DFT results

SiCl<sub>3</sub>CH<sub>3</sub>* → SiCl<sub>2</sub>CH<sub>3</sub>* + Cl* on Si-terminated TiSi(210) (b < c < a) / optB88-vdW//rev-vdW-DF2 (remark: the same calculation in rev-vdW-DF2 missed its lab check) / activation energy from the adsorbed reactant 0.35 eV / apparent activation barrier, referenced to the gas-phase reactant -0.37 eV
the reaction Ti(CH3CH(CH3)O)(NH3)* → Ti(CH3CH(CH3)O)* + NH3* on N/Ti-terminated TiN(100) / RPBE//rev-vdW-DF2 / activation energy from the adsorbed reactant 0.72 eV
elementary step MoOBr<sub>4</sub>* + * → MoOBr<sub>3</sub>* + Br* on tetragonal MoSi<sub>2</sub>(112) with Si termination / r²SCAN+rVV10//rev-vdW-DF2 (remark: the same calculation in rev-vdW-DF2 missed its lab check; the surface itself rearranges; further bonds break past the saddle) / activation energy from the adsorbed reactant 0.15 eV
reaction Hf(N(CH3)2)3N* → Hf(N(CH3)2)2N* + N(CH3)2* on Hf/N-terminated HfN(100) / RPBE//rev-vdW-DF2 (remark: the program warned about an electronic state) / activation energy from the adsorbed reactant 1.05 eV
Rh(C<sub>2</sub>H<sub>5</sub>)(a) → Rh(a) + C<sub>2</sub>H<sub>5</sub>(a) on the RhAl(110) surface terminated by both Al and Rh / rev-vdW-DF2 (remark: this method missed its lab check) / activation energy from the adsorbed reactant 0.83 eV
the reaction AlH3Cl* → AlH3* + Cl* on Ru(0001) / rev-vdW-DF2 (remark: this method missed its lab check; DFT didn't follow the whole path) / activation energy from the adsorbed reactant 0.78 eV
reaction Ir(EtCp)(CO)2* → Ir(cyclo[C(CHCH3)CHCHCHCH])(CO)2* + H* on Ir(111) / optB88-vdW//rev-vdW-DF2 (remark: the same calculation in rev-vdW-DF2 missed its lab check) / activation energy from the adsorbed reactant 0.59 eV / apparent activation barrier, referenced to the gas-phase reactant -2.99 eV
the reaction CHCHC* → CHC* + CH* on Ni(111) / r²SCAN+rVV10//rev-vdW-DF2 (remark: the same calculation in rev-vdW-DF2 missed its lab check) / activation energy from the adsorbed reactant 0.89 eV
the reaction CH2C(CH)NC(CH3)NC(CH2)CH2* → CH2C(CH2)NC(CH3)NCCH2* + CH* on Ni-terminated δ-Ni2Si(100) (axes b < a < c) / optB88-vdW//rev-vdW-DF2 (remark: the same calculation in rev-vdW-DF2 missed its lab check) / activation energy from the adsorbed reactant 1.44 eV
surface reaction C<sub>2</sub>H<sub>2</sub>(ads) → CHC(ads) + H(ads) on Ni/Si-terminated NiSi(111) with 13.0 Si adatoms per nm², 1.16 nm² cell / rev-vdW-DF2 (remark: this method missed its lab check on clean surfaces' barriers) / activation energy from the adsorbed reactant 1.66 eV / reverse activation barrier from the separately adsorbed products 1.10 eV / apparent activation barrier, referenced to the gas-phase reactant -0.92 eV / change in apparent activation energy relative to the clean surface, both measured from the gas phase 0.04 eV
CH<sub>3</sub>NH<sub>2</sub>(ads) → CH<sub>3</sub>(ads) + NH<sub>2</sub>(ads) on CoSi<sub>2</sub>(111) with Si termination / optB88-vdW//rev-vdW-DF2 (remark: the same calculation in rev-vdW-DF2 missed its lab check) / activation energy from the adsorbed reactant 1.87 eV / apparent activation barrier, referenced to the gas-phase reactant 0.72 eV
dissociation of adsorbed MoCl<sub>4</sub> into adsorbed MoCl<sub>3</sub> and Cl on H-precovered Mo(110) (10.7 H atoms per nm²), 1.12 nm² cell / r²SCAN+rVV10//rev-vdW-DF2 (remark: the same calculation in rev-vdW-DF2 missed its lab check on clean surfaces' barriers; it may split as it lands) / activation energy from the adsorbed reactant 0.30 eV
*AlH(CH<sub>3</sub>) → *Al(CH<sub>3</sub>) + *H on Al<sub>3</sub>Ta(110) (Al-terminated) / optB88-vdW//rev-vdW-DF2 (remark: the same calculation in rev-vdW-DF2 missed its lab check; the top lies below the separated reactants or products) / activation energy from the adsorbed reactant 0.45 eV
surface reaction SiBrCl<sub>2</sub>(ads) → SiBrCl(ads) + Cl(ads) on C49-TiSi<sub>2</sub>(021) with Si termination (lattice parameters a < c < b) / r²SCAN+rVV10//rev-vdW-DF2 (remark: the same calculation in rev-vdW-DF2 missed its lab check; the saddle has no imaginary mode on a rigid slab; the barrier may be too low, as DFT didn't follow the whole path) / activation energy from the adsorbed reactant 0.58 eV
surface reaction RhCl(ads) → Rh(ads) + Cl(ads) on Rh(211) / RPBE//rev-vdW-DF2 / activation energy from the adsorbed reactant 0.20 eV
the reaction SiHCl3* → SiCl3* + H* on Si-terminated IrSi(011) (axes b < a < c) / RPBE//rev-vdW-DF2 (remark: the reactant is unbound in this method, so this means little) / activation energy from the adsorbed reactant 0.15 eV
CH<sub>3</sub>N* -> CH<sub>2</sub>N* + H* on PtSi(011) with Si termination, in the b < a < c setting / r²SCAN+rVV10//rev-vdW-DF2 (remark: the same calculation in rev-vdW-DF2 missed its lab check; the surface itself rearranges) / activation energy from the adsorbed reactant 0.50 eV
SiCl<sub>4</sub>* → SiCl<sub>3</sub>* + Cl* on Co/Si-terminated CoSi(100) / optB88-vdW//rev-vdW-DF2 (remark: the same calculation in rev-vdW-DF2 missed its lab check) / activation energy from the adsorbed reactant 0.57 eV / apparent activation barrier, referenced to the gas-phase reactant -0.15 eV
elementary step *HCl → *Cl + *H on the Si-terminated (10-12) surface of TaSi<sub>2</sub> / optB88-vdW//rev-vdW-DF2 (remark: the same calculation in rev-vdW-DF2 missed its lab check) / activation energy from the adsorbed reactant 0.12 eV / apparent activation barrier, referenced to the gas-phase reactant -0.16 eV
the reaction SiI2OC(CH3)(CHC(CH3)(O))* → SiIOC(CH3)(CHC(CH3)(O))* + I* on Si-terminated MnP-type RhSi(011) (axes b < a < c) / optB88-vdW//rev-vdW-DF2 (remark: the same calculation in rev-vdW-DF2 missed its lab check; the barrier may be too low, as DFT didn't follow the whole path) / activation energy from the adsorbed reactant 0.35 eV
SiHCl<sub>3</sub>(ads) → SiHCl<sub>2</sub>(ads) + Cl(ads) on the Co(0001) surface / RPBE//rev-vdW-DF2 (remark: it probably has a faster way to split; the saddle is mainly another motion than the bond's breaking; a reactant or product has no intact minimum; further bonds break past the saddle; the reactant is unbound in this method, so this means little) / activation energy from the adsorbed reactant 0.94 eV
CH<sub>3</sub>C(CH)CH<sub>2</sub>(ads) → CH<sub>3</sub>C(CH)CH(ads) + H(ads) on the W(110) surface / RPBE//rev-vdW-DF2 / activation energy from the adsorbed reactant 0.36 eV
the reaction W(CH3)6* → W(CH3)5* + CH3* on Si-terminated tetragonal WSi2(112) / rev-vdW-DF2 (remark: this method missed its lab check) / activation energy from the adsorbed reactant 0.11 eV / apparent activation barrier, referenced to the gas-phase reactant -0.48 eV
*SiHCl<sub>2</sub> → *SiCl<sub>2</sub> + *H on Mo<sub>3</sub>Si(110) (Si-terminated) / RPBE//rev-vdW-DF2 / activation energy from the adsorbed reactant 0.54 eV
Ni(cyclo[CCHCHCHCH])(NO)* dissociation to Ni(NO)* + cyclo[CCHCHCHCH]* over the Al/Ni-terminated (110) facet of NiAl / optB88-vdW//rev-vdW-DF2 (remark: the same calculation in rev-vdW-DF2 missed its lab check; the barrier may be too low, as DFT didn't follow the whole path; DFT didn't follow the whole path) / activation energy from the adsorbed reactant 1.55 eV
Cu(CH<sub>3</sub>C(O)CHC(CH<sub>2</sub>)O)(P(CH<sub>3</sub>)<sub>3</sub>)(ads) → Cu(P(CH<sub>3</sub>)<sub>3</sub>)(ads) + CH<sub>3</sub>C(O)CHC(CH<sub>2</sub>)O(ads) on Cu(111) / r²SCAN+rVV10//rev-vdW-DF2 (remark: the same calculation in rev-vdW-DF2 missed its lab check; the top lies below the separated reactants or products) / activation energy from the adsorbed reactant 0.35 eV
reaction NO* → N* + O* on Mo/N-terminated β-Mo2N(001) / RPBE//rev-vdW-DF2 / activation energy from the adsorbed reactant 0.33 eV
the reaction AlH(N(CH3)2)* → AlH* + N(CH3)2* on Al-terminated γ-TiAl(110) / rev-vdW-DF2 (remark: this method missed its lab check) / activation energy from the adsorbed reactant 0.74 eV
breakdown of CHNCH already adsorbed on Al/Co-terminated CoAl(110) into HCN* and CH* / RPBE//rev-vdW-DF2 / activation energy from the adsorbed reactant 0.40 eV
AlHI<sub>2</sub>* → AlI<sub>2</sub>* + H* on Al/Ir-terminated IrAl(110) / r²SCAN+rVV10//rev-vdW-DF2 (remark: the same calculation in rev-vdW-DF2 missed its lab check; a bond is so stretched that an adsorbate may be little more than its pieces) / activation energy from the adsorbed reactant 0.20 eV
reaction TaNCl* → TaN* + Cl* on N-terminated ε-TaN(10-11) / rev-vdW-DF2 (remark: this method missed its lab check) / activation energy from the adsorbed reactant 0.54 eV
the reaction Ti(CH3C(CH2)CH3)(CH3)Cl2* → Ti(CH3)Cl2* + CH3C(CH2)CH3* on Al-terminated Al3Ti(110) / rev-vdW-DF2 (remark: this method missed its lab check; the saddle is mainly another motion than the bond's breaking) / activation energy from the adsorbed reactant 0.74 eV